First-principles data

formula & space group & case & method & remark & result \\
\hline
gas-phase silylation Pt(CH3)2(cod) + SiH4 → Pt(SiH3)(CH3)(cod) + CH4 & - & cod: 1,5-cyclooctadiene & ωB97X-D3(BJ) & - & ΔS$_{TS}$ (298 K, 1 bar, singlet, step 2 of 2, vs. separated reactants) -153.2 J/(mol K); ZPE contribution to ΔH‡ referenced to infinitely separated reactants (singlet channel, step 2 of 2) 8.4 kJ mol⁻¹ \\
Hf$_{0.5}$Zr$_{0.5}$O$_{2}$:Ge (Pca2₁, Ge on 6.25% of cation sites) & - & epitaxially strained to the (001) plane of the polar phase at -3% biaxial strain, in its own lowest-energy orientation, single Hf$_{15}$Zr$_{15}$Ge$_{2}$O$_{64}$ SQS & HSE06 on r2SCAN+rVV10 geometries & not checked against measurements & computed energy band gap (counting any defect levels) 5.5 eV \\
amorphous HfO$_{2}$ surface with an OH density of 6.7 nm⁻² & - & reaction [C6H6N]* + HfI4 → I* + [C6H6N]HfI3 at a full inhibitor layer of aniline (bound by aniline + OH* → C6H6N* + H2O; 4.2 per nm²), less one molecule per cell,, cell footprint 1.19 nm², gas pressure set to 10 Pa & transition-state theory on r2SCAN+rVV10 & not checked against measurements; from a constrained structure, not a true saddle; in the adsorbed product the ligand only bridges to the surface; one patch of a glass that a learned potential made; the constraint may raise the top; with estimated vibrations & log10 of the rate constant of the reverse reaction in s⁻¹ at 250 °C 10.6 \\
CaF2-type nickel disilicide & - & point defect Rh$_{\mathrm{Ni}}$ & DFT-PBEsol & not checked against measurements & defect relaxation volume 4.7 Å³; formation energy sensitivity to equibiaxial tensile strain in the (001) plane, ∂E$_{form}$/∂ε -27 meV/%; ∂E$_{form}$/∂ε for [100] uniaxial loading with free lateral relaxation, tensile strain positive -8 meV/% \\
aqueous cleavage of the Si-O bond of SiF2-O in the ring SiF2O(SiH2O)3 (a cluster model of SiO2) by HF2⁻ & - & associative pathway, 3 additional explicit waters, etchant concentration 1 mol/L & r2SCAN-D4/SMD//B3LYP-D4 & this method missed its lab check & overall free-energy barrier ΔG‡ (25 °C, largest climb from the reactants or any earlier minimum) 21.1 kJ mol⁻¹; per-bond log10 TST rate (rate in s⁻¹) for 1 M etchant at T = 25 °C 9.1 \\
wurtzite GaN with Zn on 12.5% of the cation sites and Si on 12.5% of the cation sites & - & stress-free, one quasi-random Ga36Zn6Si6N48 cell, uniform polarization reversal through the layered hexagonal structure & r2SCAN+rVV10 & not checked against measurements & ferroelectric switching barrier 464.6 meV per formula unit; ΔE(reversed − initial), same dopant site occupancy 1.1 meV per formula unit; spontaneous polarisation along c, taken as half the switched charge 136.4 μC/cm² \\
a regular C-C bond near the interface of SiO2 on the polar faces of 4H-SiC (model 4) & - & 1.1 Å into the 4H-SiC from interface 1, the Si face, (0001), of 4H-SiC against SiO2, total charge 0, reaction: C-C + HCl → C-Cl + H-C & hybrid DFT (HSE06) & one path at one site in one model; not checked against measurements & initial-state energy relative to the isolated neutral site and gas-phase HCl 1.23 eV; energy of the final state with respect to the neutral site plus free HCl 5.46 eV \\
silicon & - & point defect Ir$_{\mathrm{i}}$, net magnetization 0 μB (q = +1), 1 μB (q = 0) & HISS & the spin is unsure; such values missed their lab check & reorganization energy in charge state +1, from the optimized geometry of charge state 0 0.14 eV; dimensionless Huang–Rhys coupling constant S for the defect relaxing in charge state +1 from its charge 0 geometry 8.1; ħΩ (charge +1, +1/0 configuration coordinate) 17 meV; reorganization energy in charge state 0, from the optimized geometry of charge state +1 0.13 eV; dimensionless Huang–Rhys coupling constant S for the defect relaxing in charge state 0 from its charge +1 geometry 9.0; ħΩ (charge 0, +1/0 configuration coordinate) 14 meV \\
gas-phase dissociation SeMe(NHMe)⁻ (in loosely held pieces) → Se(NHMe)⁻ + CH3 & - & - & ωB97M-V//ωB97X-D3(BJ) & not checked against measurements; the ion is at best metastable & fragmentation energy at 0 K 0.87 eV \\
gaseous SnEtCl & - & name: chloro(ethyl)tin & ωB97M-V//ωB97X-D3(BJ) & - & contribution of tin 5p atomic orbitals to the molecular orbital holding the excess electron in the relaxed anion 92 %; contribution of chlorine 3p atomic orbitals to the molecular orbital holding the excess electron in the relaxed anion 4 %; r.m.s. radius of the attached electron's orbital in the geometry-optimised anion 2.2 Å \\
amorphous InGaZnO$_{4}$ with 1.7 oxygen atoms per nm² of its clean surface exchanged for chlorine at 2 Cl per O & - & reaction O(surface) + Cl2(g) → 2 Cl(surface) + 1/2 O2(g), 1.16 nm² supercell & r2SCAN+rVV10 & not checked against measurements; one patch of a glass that a learned potential made & integral reaction energy at this coverage, averaged from zero coverage -2.29 eV \\
O-deficient orthorhombic Pca2_1 Hf$_{0.5}$Zr$_{0.5}$O$_{2}$ with uncompensated vacancies on 3.12% of the O sites & - & zero stress, one Hf$_{16}$Zr$_{16}$O$_{62}$ special quasirandom structure (SQS) & DFT-PBEsol & not checked against measurements & Hill-averaged bulk modulus 205 GPa; modulus of rigidity (Hill average) 105 GPa \\
cleavage of the Si–H bond in the SiGe cluster model Si(GeH$_{3}$)$_{2}$F–H by HF in aqueous solution & - & associative pathway, 3 additional explicit waters, etchant concentration 1 mol/L & ωB97M-V/C-PCM//B3LYP-D4 & this method missed its lab check & overall free-energy barrier ΔG‡ (25 °C, largest climb from the reactants or any earlier minimum) 71.7 kJ mol⁻¹; per-bond log10 TST rate (rate in s⁻¹) for 1 M etchant at T = 25 °C 0.2 \\
MoIr3 & P63/mmc & - & DFT (r2SCAN) & not checked against measurements & Mo s contribution to the projected density of states at the Fermi level 1 %; Mo-p fraction of the projected DOS at the Fermi energy 1 %; Mo d contribution to the projected density of states at the Fermi level 29 %; Ir s contribution to the projected density of states at the Fermi level 2 %; Ir-p fraction of the projected DOS at the Fermi energy 3 %; Ir d contribution to the projected density of states at the Fermi level 64 % \\
MoF$_{3}$ on the Si-terminated (110) surface of Mo$_{5}$Si$_{3}$ & - & - & optB88-vdW//rev-vdW-DF2 & the same calculation in rev-vdW-DF2 missed its lab check on binding energies & G$_{ads}$ (harmonic), 10 Pa, 200 °C -1.87 eV; G$_{ads}$ (harmonic), 10 Pa, 300 °C -1.58 eV; G$_{ads}$ (harmonic), 10 Pa, 400 °C -1.29 eV \\
Si$_{0.5}$Ge$_{0.5}$(001) 2×1 surface with spectator H adatoms away from the reaction site, its in-plane lattice fixed to that of Si (−2.0% strain) & - & reaction SiHCl3(g) → SiHCl2* + Cl* (dissociative adsorption) at the two atoms of one dimer (bare Si and bare Si), 2.36 nm² supercell & transition-state theory on rev-vdW-DF2//r2SCAN+rVV10 & r2SCAN+rVV10 missed its lab check on barriers; one random arrangement of the alloy & log10(k/s⁻¹) from the adsorbed state at 800 °C 10.5; log10(k/s⁻¹) from the adsorbed state at 1000 °C 10.7 \\
H$_{2}$ on unpassivated, bare Ru(0001) & - & coverage 0.99 per nm², reacted: split into 2 × H (on Ru), 1 H-H bond opened & rev-vdW-DF2 & the same calculation in r2SCAN+rVV10 missed its lab check; other products may be lower & reaction energy for chemisorption from the gas, with reaction at the surface (negative = exothermic) -1.22 eV \\
aluminum arsenide & F$\bar{4}$3m & (110) antiphase boundary, periodic faults 30 Å apart, after lateral sliding from ideal registry, at −3% strain along the plane normal, accounting for work done against the constant load & HSE06 on r2SCAN geometries & not checked against measurements & computed decrease in band gap 0.503 eV; ΔE$_{VBM}$ (E$_{VBM}$ minus that of the perfect crystal) 0.428 eV; conduction band offset relative to the perfect crystal (positive upward) -0.075 eV; computed band gap of the perfect crystal 1.832 eV \\
SiH2(NEt2)2 adsorbed on bare Co(0001) & - & adsorbed without dissociation, 0.68/nm² & r2SCAN+rVV10 & at best metastable, as a reacted form is lower in r2SCAN+rVV10 & shortest bond from adsorbate Si to surface Co 2.24 Å; shortest bond from adsorbate N to surface Co 2.21 Å; shortest bond from adsorbate H to surface Co 1.57 Å; maximum change in Si–H bond length upon adsorption 0.246 Å; maximum change in Si–N bond length upon adsorption 0.098 Å; maximum change in C–N bond length upon adsorption 0.031 Å \\
isolated neutral Ge–Sr atom pair & - & classical trajectories on the repulsive branch of the lowest potential curve found, at the stated c.m. energy & scalar-relativistic MP2 & not checked against measurements & diffusion cross section at 100 eV 4.43 Å²; diffusion cross section at 300 eV 2.66 Å²; diffusion cross section at 1000 eV 1.43 Å²; diffusion cross section at 3000 eV 0.758 Å² \\
gas-phase reaction SiH2(NMe2)2 → SiH(NMe2) + HNMe2 & - & - & CCSD(T)//PBE0-D3(BJ) & not checked against measurements & reaction enthalpy at 298 K 206.2 kJ mol⁻¹ \\
SiH$_{2}$N(CH$_{3}$)$_{2}$(ads) on IrSi(011) (b < a < c setting) with outermost Si layer & - & - & RPBE//rev-vdW-DF2 & the same calculation in rev-vdW-DF2 missed its lab check; some starts fell apart, so it may be short-lived & energy of formation from CH$_{4}$(g), NH$_{3}$(g), SiH$_{4}$(g) and H$_{2}$(g) 0.61 eV \\
H$_{2}$SO$_{4}$-assisted hydrolysis of the Si–O bond in the SiO$_{2}$ cluster model SiF$_{3}$-OSi(OH)$_{3}$ in aqueous solution & - & explicit solvation by 3 extra waters, 1 molar etchant in preassociated form, associative channel, distinct from the lowest channel identified & PBE0-D3(BJ)/SMD//B3LYP-D4 & this method missed its lab check; rough, as a constrained structure stands in for a saddle; the vibrations don't confirm a saddle & overall free-energy barrier ΔG‡ (25 °C, largest climb from the reactants or any earlier minimum) 63.7 kJ mol⁻¹ \\
the reaction MoF6* + SiH3* → MoF5* + SiH3F* on Mo(321) & - & - & harmonic transition-state theory on rev-vdW-DF2 & this method missed its lab check on barriers; only an estimate, as no saddle converged; a reactant or product has no intact minimum & log10 k$_{b}$ (s⁻¹ per site, unit coverages) at 300 °C -4.6 \\
gaseous HfCp2F2 & - & name: bis(cyclopentadienyl)difluorohafnium & binary-encounter-Bethe (BEB) theory on Hartree-Fock orbitals with an ωB97M-V threshold & not checked against measurements; Hartree-Fock's electronic state may differ from DFT's & k$_{ion}$ (Maxwellian electrons, k$_{BT}$ = 2 eV) 7.3e-16 m³/s; k$_{ion}$ (Maxwellian electrons, k$_{BT}$ = 3 eV) 5.2e-15 m³/s; k$_{ion}$ (Maxwellian electrons, k$_{BT}$ = 5 eV) 3.1e-14 m³/s; k$_{ion}$ (Maxwellian electrons, k$_{BT}$ = 10 eV) 1.6e-13 m³/s \\
decomposition of chemisorbed or physisorbed CHNH$_{2}$ to surface-bound CHNH and H on Al/Ir-terminated IrAl(110) & - & - & optB88-vdW//rev-vdW-DF2 & not checked against measurements & reaction energy for separately adsorbed reactants and products -0.18 eV \\
single Cu adatom at a B-type step on Cu(111) with Mg in every other edge site & - & - & transition-state theory on PBEsol with r2SCAN+rVV10's prefactor & the same calculation in r2SCAN+rVV10 missed its lab check on barriers; the adatom is metastable, as it's lower once it enters or rearranges the surface; the added element's arrangement is assumed; the prefactor is assumed, and may be tenfold off & rate constant k(25 °C) per path for descent of the step by the exchange mechanism 3e+09 s⁻¹; rate constant k(100 °C) per path for descent of the step by the exchange mechanism 1.1e+10 s⁻¹; rate constant k(250 °C) per path for descent of the step by the exchange mechanism 5e+10 s⁻¹ \\
rock salt GaN with Hf on 12.5% of the cation sites and compensating vacancies on 4.17% of the cation sites & - & stress-free, one quasi-random Ga40Hf6N48 cell & DFT (r2SCAN) & the same calculation in r2SCAN+rVV10 missed its lab check & energy relative to the wurtzite phase 630.2 meV per formula unit \\
a vacancy of O in free-standing monolayer BiOCl & - & - & r2SCAN+rVV10+SOC & one charge is never the lowest in HSE06 (negative U); such values missed their lab check & (2+/+) level relative to the valence band maximum 2.00 eV; (2+/+) level's depth below the conduction band minimum 0.84 eV; vacuum-aligned ε(+2/+1) -5.73 eV; (+/0) level relative to the valence band maximum 1.73 eV; (+/0) level's depth below the conduction band minimum 1.12 eV; vacuum-aligned ε(+1/0) -6.01 eV \\
gaseous GeCl2(NMe2) & - & name: dichloro(dimethylamido)germanium & ωB97M-V//ωB97X-D3(BJ) & not checked against measurements; spin-contaminated & first vertical ionization energy 8.29 eV \\
isolated neutral Li–Xe atom pair & - & lowest state found, positive when the dipole vector (− to +) points toward Xe & scalar-relativistic r2SCAN & - & dipole moment with the atoms 1.4 Å apart 3.84 D; dipole moment with the atoms 1.5 Å apart 4.02 D; dipole moment with the atoms 1.6 Å apart 4.18 D; dipole moment with the atoms 1.8 Å apart 4.43 D; dipole moment with the atoms 2 Å apart 4.54 D; dipole moment with the atoms 2.2 Å apart 4.47 D \\
formation of gas-phase Cu(OAc) from crystalline Cu(OAc) & - & 1D chain structure, P21/m, 4 f.u. per primitive cell & rev-vdW-DF2 & this method missed its lab check on differences between like compounds; a free molecule has an imaginary mode; this functional's sublimation energies depend on the pseudopotentials & static sublimation energy without vibrational contributions 263.0 kJ mol⁻¹; enthalpy of sublimation at 298 K 255.5 kJ mol⁻¹ \\